Computed values

We ran r2SCAN+rVV10 on Bi$_4$Y$_5$Sb [Immm] and found that its elastic constant C$_{11}$ is 109 GPa, its elastic constant C$_{12}$ is 17.8 GPa, its elastic constant C$_{13}$ is 57.2 GPa, its elastic constant C$_{22}$ is 150 GPa, its elastic constant C$_{23}$ is 17.8 GPa and its elastic constant C$_{33}$ is 109 GPa.